Calculated properties

Compound & Symmetry & System & Theory & Remark & Result \\
\hline
Ca$_3$Lu$_3$As$_2$PS$_3$ & Cm & - & r2SCAN+D3(BJ) & - & hole mass (harmonic mean over directions) 0.362 m_e \\
V$_4$GaPb & P4/mmm & - & PBEsol & - & volume 14.9 Å³/atom \\
CrPt$_5$P & P4/mmm & alternating spin-up and spin-down (110) planes & PBEsol & - & density of states within about 0.4 eV of the Fermi level 0.752 states/eV per atom; largest spin moment on one atom 2.807 μB; energy relative to the ferromagnetic start 71.10 meV per Cr atom \\
Rh$_7$Ag & Fm$\bar{3}$m & - & vdW-DF3-opt2 & - & volume 14.2 Å³/atom \\
Hf2TiS6 & C2/m & - & r2SCAN+D3(BJ) & - & density 5.201 g/cm³; mean distance to the nearest neighbour 2.474 Å; lattice constant a 13.15 Å; lattice constant b 3.556 Å; lattice constant c 8.465 Å; β of the conventional cell 105.5 ° \\
BaLi2Ga & R-3m & - & PET-OMAD-S (machine-learned potential) & - & shear modulus (Hill average) 10.59 GPa; Young's modulus (Hill average) 27.22 GPa; elastic constant C11 44.28 GPa; elastic constant C12 17.97 GPa; elastic constant C13 9.72 GPa; elastic constant C33 31.32 GPa \\
Ag$_2$Pb$_3$ & P6$_3$/mmc & - & PBEsol & - & density of states within about 0.2 eV of the Fermi level 0.468 states/eV per atom \\
La$_3$AuGa$_5$ & P$\bar{6}$2m & - & SCAN & - & density of states within about 0.2 eV of the Fermi level 0.458 states/eV per atom \\
CaTiAs$_2$O$_8$ & P$\bar{3}$ & - & MACE-MPA-0 (machine-learned potential) & doubtful & lowest optical phonon at the zone centre (negative if imaginary) -107.2 cm⁻¹ \\
InGaS$_3$ & P6$_1$ & [0001] axis strained uniaxially by -3% & PBEsol & - & hole mass (harmonic mean over directions) 1.489 m_e; energy relative to the unstrained cell 3.604 meV/atom; uniaxial stress, positive in tension -1.562 GPa \\
MnCrIr$_2$ & P2/m & - & PBEsol+DMFT & - & largest lasting moment of a d shell in the paramagnet 0.500 μB; largest instantaneous moment of a d shell 2.145 μB; mass enhancement of the quasiparticles 1.378 \\
Sn$_6$S$_2$SeTe$_3$ & C2/m & - & PET-MAD-S 1.6 (machine-learned potential) & - & lowest optical phonon at the zone centre (negative if imaginary) -77.91 cm⁻¹ \\
ScAl5As5Se & P1 & - & r2SCAN & - & lattice constant a 6.514 Å; lattice constant b 6.519 Å; lattice constant c 6.523 Å; density 4.651 g/cm³; mean distance to the nearest neighbour 2.601 Å \\
Hf$_3$Pd$_2$Pb$_3$ & P$\bar{6}$2m & - & rev-vdW-DF2 & doubtful: it includes the strain energy of another functional's geometry & energy of formation -0.26 eV/atom \\
Ga$_3$BN$_2$P$_2$ & P3m1 & constrained to the Al$_3$BN$_2$P$_2$ lattice & vdW-DF2 & - & density of states within about 0.2 eV of the Fermi level 0.053 states/eV per atom \\
In$_4$SnSe$_8$ & R3m & [1$\bar{1}$00] axis strained uniaxially by +3% & PBEsol & - & volume 27.1 Å³/atom \\